| Formula | Case | Method | Remark | Vertical position of Si above the clean surface's outermost atoms [angstrom] | Minimum Si–Al interatomic distance [angstrom] | Minimum Si–Ti interatomic distance [angstrom] | Si Bader charge [e] |
|---|---|---|---|---|---|---|---|
| Si absorbed interstitially just under the Al-terminated Al3Ti(110) surface | 1.4 Si nm⁻², minimum-energy subsurface site no deeper than 2.15 Å | rev-vdW-DF2 | metastable, as a structure with a displaced host atom lies over 1 eV lower | -1.22 | 2.30 | 2.77 | -2.70 |